Simulation summary

- WMoTe4, ultrathin sheet: DFT-PBE work function φ 4.38 eV
- rhombohedral PbZnTe2 (R3m): DFT-PBE volume 38.5 Å3/atom
- alpha-cristobalite silica, +3.6% biaxial strain parallel to (001), zero out-of-plane strain: DFT-PBEsol average nearest-neighbour interatomic distance 1.619 angstrom, min. Si–1NN distance 1.619 angstrom, maximum first-shell bond length around silicon 1.619 angstrom
- tetragonal Zn5S4Te (I-4m2): DFT-PBEsol volume 20.8 Å3/atom
- orthorhombic La-123 (Pmmm), +3% isotropic strain within the (001) plane: DFT-PBE volume 14.8 Å3/atom
- rhombohedral MgZn2O3 (R3), P = 15 GPa: DFT-PBE m_e* 0.26 m0
- monoclinic Li3Co2ZnO6 (C2/m): DFT-PBEsol mean distance between the zinc site and the 6 closest atoms 2.063 angstrom
- tetragonal Ag3AsSe4 (I-42m): PET-OMat-S (machine-learned potential) (remark: without LO-TO splitting) top zone-centre optical mode 228 1/cm
- NaCuSe (P4/nmm): r2SCAN+rVV10 heat of formation -0.71 eV/atom
- cubic CsPbBr3 (Pm-3m), -1.5% uniaxial strain along [110]: GW (G0W0@PBE) computed lowest direct bandgap 2.311 eV
- rock-salt strontium telluride: DFT (LDA) G_VRH 23.27 GPa, modulus of elasticity (Hill average) 58.29 GPa, elastic stiffness c11 96.31 GPa, elastic stiffness c12 10.64 GPa, elastic stiffness c44 15.09 GPa
- monoclinic Zr4Si5P3 (Pm): PET-OMat-S (machine-learned potential) volume 17.0 Å3/atom